When O substituting for N (site 3 of 4) in In3AlN4 (Cm) (1 in 16) is calculated with PBEsol, the substitution energy E_sub is -2.2 eV. We ran LDA on P_Se (site 1 of 4) in WSSe (No. 156) (1 out of 12) (remark: doubtful: it includes the strain energy of another functional's geometry) and found that its substitution energy E_sub is 1.0 eV. We ran PET-OMat-S (machine-learned potential) on P substituting for N (site 6 of 6) in InGaN2 (Cm) (1 in 18) and found that its substitution energy E_sub is 1.2 eV. When Al_Hg in MgPtHgSi (No. 186) (1 out of 8) is calculated with LDA (remark: doubtful: it includes the strain energy of another functional's geometry), the substitution energy E_sub is 1.2 eV. When Cd substituting for In (site 2 of 4) in In7As4Sb3 (P1) (1 in 14) is calculated with r2SCAN, the substitution energy E_sub is 0.7 eV. We ran PET-OMat-S (machine-learned potential) on Ni_Co in Fe₅Co₃ (No. 229) (1 out of 12) and found that its substitution energy E_sub is 0.3 eV. We ran SevenNet-l3i5 (machine-learned potential) on Cu_Li in LiPd₇ (No. 225) (1 out of 4) and found that its substitution energy E_sub is 1.0 eV. When Se substituting for As in MgCuAs (P4/nmm) (1 in 8) is calculated with PBEsol, the substitution energy E_sub is 0.1 eV. We ran PET-MAD-S 1.6 (machine-learned potential) on Ag_Mg in Li₇Mg (No. 187) (1 out of 6) and found that its substitution energy E_sub is -0.4 eV. We ran SevenNet-0 (machine-learned potential) on P substituting for Ge in SnSiGe2 (P-4m2) (1 in 16) and found that its substitution energy E_sub is -0.2 eV. We ran PBEsol on Sn_Cr in calcite-type chromium orthoborate (1 out of 8) and found that its substitution energy E_sub is 2.4 eV. We ran SevenNet-l3i5+D3(BJ) (machine-learned potential) on F_O in hexagonal H₂CdO₂ (1 in every 12, with -1.6% equibiaxial strain parallel to (0001) in the ordered crystal's frame) and found that its substitution energy E_sub is -0.5 eV. When C_B (site 1 of 4) in B₁₂AsP (No. 160) (1 out of 48) is calculated with MACE-MPA-0+D3(BJ) (machine-learned potential), the substitution energy E_sub is 1.6 eV. We ran revPBE on Sb_Ge (next to 1 Ge and 3 Si) in ordered Ge₀.₇₅Si₀.₂₅ (No. 160) (1 out of 21) (remark: doubtful: it includes the strain energy of another functional's geometry) and found that its substitution energy E_sub is 0.9 eV. We ran PBE on O_N (next to 5 Ti and 1 Zr) in ordered Zr₀.₂₅Ti₀.₇₅N (No. 65) (1 out of 16) and found that its substitution energy E_sub is -1.7 eV. We ran PBEsol on N substituting for C (site 2 of 5) in 15R-SiC (R3m) (1 in 20) (remark: doubtful: it includes the strain energy of another functional's geometry) and found that its substitution energy E_sub is -0.7 eV. We ran r2SCAN on Al_Sn in ordered Sn₀.₁₂₅Si₀.₈₇₅ (No. 38) (1 out of 4) and found that its substitution energy E_sub is 0.2 eV. When As_S in lanthanum copper oxysulfide (LaCuOS) (No. 129) (1 out of 8) is calculated with SevenNet-0 (machine-learned potential), the substitution energy E_sub is 1.3 eV. We ran vdW-DF-C09 on As_S (site 3 of 3) in ordered W₀.₂₅Mo₀.₇₅S₀.₇₅Se₁.₂₅ (No. 156) (1 out of 9) (remark: doubtful: it includes the strain energy of another functional's geometry) and found that its substitution energy E_sub is 2.0 eV. When Cd_Li in hexagonal close-packed metallic lithium (1 out of 48) is calculated with LDA, the substitution energy E_sub is -0.8 eV. We ran LDA on Sb_Te (site 2 of 3) in ordered WSe₁.₂₅Te₀.₇₅ (No. 156) (1 out of 9) (remark: doubtful: it includes the strain energy of another functional's geometry) and found that its substitution energy E_sub is 1.2 eV. We ran PBEsol on Co_Ni (site 2 of 3) in Ni₃PtSi₄ (No. 6) (1 out of 12) and found that its substitution energy E_sub is -0.3 eV. We ran PBE on Al_Ge in WGeSi (No. 107) (1 out of 9) and found that its substitution energy E_sub is -0.7 eV. When O substituting for C in Ti5C2N3 (C2/m) (1 in 6) is calculated with PBE, the substitution energy E_sub is -3.4 eV. We ran PET-OMat-S+D3(BJ) (machine-learned potential) on a substitutional Zn impurity at the B site in cubic BSb (1 in every 27 substituted) and found that its substitution energy E_sub is 0.8 eV. When Si substituting for B in AlBN2 (Pmc21) (1 in 16) is calculated with SevenNet-l3i5 (machine-learned potential), the substitution energy E_sub is -0.1 eV. When Bi substituting for W in WMoSe4 (P-6m2) (under +2.4% of biaxial strain in the (0001) plane, 1 in 4) is calculated with LDA (remark: doubtful: it includes the strain energy of another functional's geometry), the substitution energy E_sub is 4.5 eV. When Sr_Ca in CaPd₂Ge₂ (No. 139) (1 out of 5) is calculated with PBEsol, the substitution energy E_sub is 0.1 eV. When Cd substituting for Al in Al2AsP (P-4m2) (1 in 16) is calculated with PBE+D3(BJ) (remark: doubtful: it includes the strain energy of another functional's geometry), the substitution energy E_sub is 1.9 eV. We ran SevenNet-0 (machine-learned potential) on Mn substituting for Fe in CrFeB4 (P-6m2) (1 in 4) and found that its substitution energy E_sub is -0.5 eV. When Sn_Si in B20 cobalt monosilicide (No. 198) (1 out of 16) is calculated with r2SCAN, the substitution energy E_sub is 2.6 eV. When N substituting for C in TiNbInC (P-6m2) (1 in 8) is calculated with MACE-MPA-0 (machine-learned potential), the substitution energy E_sub is -1.1 eV.